DFT results

When MgAu2Zn in P4/mmm is calculated with r2SCAN, the principal component of the electric field gradient at the magnesium site is 0.13 ×10²¹ V/m², the η of the EFG at Mg is 0.00, the Mg quadrupolar coupling magnitude is 0.602 MHz, the highest-frequency Mg NQR line is 0.181 MHz, the principal component of the electric field gradient at the zinc site is -0.48 ×10²¹ V/m² and the η of the EFG at Zn is 0.00. When Ba$_3$Cu$_2$In$_9$ in Immm, no. 71 is calculated with r2SCAN, the principal component of the electric field gradient at the copper site is -1.22 ×10²¹ V/m², the η of the EFG at Cu is 0.43, the Cu quadrupolar coupling magnitude is 6.51 MHz and the highest-frequency Cu NQR line is 3.35 MHz.